Computed values

| Formula | Symmetry | Functional | Result |
|---|---|---|---|
| Rb4Ce3DyS8 | R-3m | r²SCAN+rVV10 shifted to the HSE06 gap | ordinary refractive index at 589 nm 2.09; real part of the refractive index for E ∥ c at 589 nm 1.98 |
| aluminum antimonate (AlSbO4) | Cmmm | r²SCAN | mean Bader basin volume V_Bader of Al 3.3 Å3; mean Bader basin volume V_Bader of Sb 8.7 Å3; mean Bader basin volume V_Bader of O 12.3 Å3 |
| Ca2Ga3Al4Ge | P-4m2 | r²SCAN | density of states at the Fermi level 0.20 per eV per atom |
| C10H9Cl2N3Zn | P-1 | r²SCAN+rVV10 | valence-band separation Ev1 − Ev2 0.03 eV |